First-principles data

Crystal	Case	Theory	Shortest Ta–Cl bond length [angstrom]	Largest bond length d(Ta–Cl) [angstrom]	d(Ta–O_surf) [angstrom]	Δz above the uppermost heavy atom of the adsorbate-free surface [angstrom]
pristine (1̄11) facet of m-ZrO₂	Ta atom (bonded to 5 Cl, and to O of the surface) of intact adsorbed TaCl5, adsorbate coverage of 0.75 per nm²	r2SCAN+rVV10	2.31	2.48	1.88	1.9